Computed values

Q: What does PBEsol on rescaled r2SCAN geometries give for a single B atom inserted into amorphous Ta2N (in one cell, at the most stable site, with nearby atoms Ta 2.30, Ta 2.40, Ta 2.43, Ta 2.43, Ta 2.46, Ta 2.47, Ta 2.48, Ta 2.83 Å away, without zero-point energy) (remark: not checked against measurements; a most stable site has a host atom moved to another place, and a lower one may have been missed; a learned potential made the glass)?
A: The solution energy per atom at the lowest-energy site, referenced to α-rhombohedral B is -1.31 eV.

Q: What does collision-limit rate theory on PW6B95-D3(BJ)//ωB97X-D3(BJ) give for the reaction of AlHF2 with H2 to form AlH2F and HF in the gas phase (remark: the same calculation in ωB97M-V missed its lab check on rates; no saddle was found, and the real rate may be far lower)?
A: The upper bound on log10(k∞/cm³ molecule⁻¹ s⁻¹) at 100 °C is -32.6, the upper bound on log10(k∞/cm³ molecule⁻¹ s⁻¹) at 200 °C is -27.4, the upper bound on log10(k∞/cm³ molecule⁻¹ s⁻¹) at 300 °C is -24.1 and the upper bound on log10(k∞/cm³ molecule⁻¹ s⁻¹) at 400 °C is -21.7.

Task: estimate the r2SCAN+rVV10 result for the initially bare Cu2O(111) surface at HCl coverage of 14.5 nm⁻² (1.24 nm² slab cell) (remark: a rebuilt layer, which a real surface needn't reach; from a provisional projection).
Answer: mean ICOHP for H-O pairs where the added H binds to 1 O -8.69 eV and mean ICOBI per H–O bond, added H with 1 O neighbours 0.71

Q: What does r2SCAN+rVV10 give for the etch step (*Si)(*SiH)SiF2 + HF(g) + HF(g) → (*Si)SiF3 + *SiH2 + HF(g) (HF breaking the Si-Si chain bond, with a second HF as the proton's relay; once the site has reacted with 1 HF) on Si(110), with one H on each top Si atom (1.25 nm² cell) (remark: not checked against measurements)?
A: The combined adsorption energy E_ads of both molecules in the pre-reaction complex (negative if favourable) is -0.73 eV and the ΔEr for the most favorable site identified (isolated reactants → isolated products) is -0.92 eV.

Q: What does RPBE on rescaled r2SCAN geometries give for a free-standing 1.35 nm diameter [010] nanowire of PtSi in Pnma (34 atoms per repeat, as Pt17Si17) (remark: this method missed its lab check on elements' work functions)?
A: The WF is 4.69 eV.

Task: estimate the HSE06-D3(BJ)//r2SCAN+rVV10 with a ωB97M-V cluster correction result for the reaction N-H* + Si2H6 → N-SiH2(SiH3)* + H2 (first ligand exchange) on β-Si3N4(0001) with 6.0 NH2 and 6.0 NH per nm² (1.50 nm² cell) (remark: not checked against measurements).
Answer: adsorption energy prior to reaction (negative values indicate binding) -0.43 eV, net energy change from isolated reactants to isolated products -0.74 eV, ΔE (separated reactants → adsorbed products, before desorption) -0.80 eV and energy required to desorb the gaseous product 0.06 eV

Task: estimate the transition-state theory with Eckart tunneling on r2SCAN-D4//ωB97X-D3(BJ) result for the reaction of SiHCl2CH3 with HCl to form SiHCl3 and CH4 in the gas phase (remark: the same calculation in ωB97M-V missed its lab check on rates).
Answer: log10 k at 100 °C (high-pressure limit, k in cm³ molecule⁻¹ s⁻¹) -36.9, log10 k at 200 °C (high-pressure limit, k in cm³ molecule⁻¹ s⁻¹) -31.9, log10 k at 300 °C (high-pressure limit, k in cm³ molecule⁻¹ s⁻¹) -28.7 and log10 k at 400 °C (high-pressure limit, k in cm³ molecule⁻¹ s⁻¹) -26.3

Task: estimate the DD-r2SCAN result for vanadium (V, which isn't a vacancy) on Si's site next to interstitial C in 4H-SiC in P63mc (in its lowest form at each charge) (remark: the spin is unsure; not checked against measurements).
Answer: minimum principal component of the elastic dipole tensor, charge state +1, Fermi level at the valence band maximum (positive for expansion) 17.5 eV, intermediate principal component of the defect elastic dipole in charge state +1, Fermi energy at the valence-band maximum, positive for a defect that expands the host 17.5 eV and highest elastic dipole principal value for the defect with charge +1, Fermi level at the top of the valence band (expansion positive) 20.2 eV